Compound, Symmetry, Functional, Remark, Excess enthalpy over a mechanical mixture of Imma VCr and Imma VFe [meV per atom]
V4CrFe3, C2, LDA, doubtful: it includes the strain energy of another functional's geometry, -90.44